Computed values

tetragonal Cs₃AuBr₂ (I4/mmm) by PET-MAD-S 1.6+D3(BJ) (machine-learned potential) -> K_0 12 GPa
trigonal ScInPbI₆ (P312) by PET-OMat-S (machine-learned potential) -> K_0 11 GPa
V4Nb (R-3m) by PBEsol -> K_0 191 GPa
cubic MgPd₂Cu (Fm3̄m) by MACE-MPA-0 (machine-learned potential) -> K_0 116 GPa
tetragonal Ta₂Mo (P4/nmm) by GAM -> K_0 218 GPa
monoclinic BaTiTa₂O₈ (C2/m) by SevenNet-l3i5+D3(BJ) (machine-learned potential) -> K_0 38 GPa
monoclinic Cs₄SiCN₄ (C2/m) by PBEsol -> K_0 23 GPa
cubic Rb₂CaZnF₆ (Fm3̄m) by SevenNet-l3i5+D3(BJ) (machine-learned potential) -> K_0 60 GPa
orthorhombic BaHgSe₂ (Amm2) by PET-MAD-S 1.6 (machine-learned potential) -> K_0 34 GPa
Lu3ScZn2In2 (I4mm) by PET-OMAD-S (machine-learned potential) -> K_0 70 GPa
trigonal Cd₅ZnS₄Se₂ (P3m1) by Stillinger-Weber (force field) -> K_0 65 GPa
orthorhombic Ru₃ZnAl₄ (Pmmm) by PBEsol -> K_0 184 GPa
orthorhombic Zr₂NbRuN₄ (Pmm2) by PBEsol -> K_0 234 GPa
rhombohedral TlSnI₃ (R3̄) by rVV10 -> K_0 17 GPa
Zr3NbCN3 (Amm2) by PET-MAD-S 1.6 (machine-learned potential) -> K_0 221 GPa
trigonal CdAl₂SnO₆ (P3̄m1) by rVV10 -> K_0 98 GPa
tetragonal RbVSe₂ (I4̄m2) by PBEsol -> K_0 32 GPa
Tl3IBr2 (Immm) by BEEF-vdW -> K_0 12 GPa
hexagonal YLaNi₄Ga₂ (P6̄m2) by PBEsol -> K_0 95 GPa
tetragonal TaV₃P₂ (I4mm) by PET-OMat-S (machine-learned potential) -> K_0 207 GPa
hexagonal MoCoSi (P6̄2m) by MACE-MPA-0 (machine-learned potential) -> K_0 262 GPa
hexagonal NaZnSb (P6̄m2) by PBEsol -> K_0 30 GPa
CoNi2Cu3Zn3Al3 (Cmm2) by PBEsol -> K_0 152 GPa
tetragonal BeOsSi (I4mm) by PBEsol -> K_0 254 GPa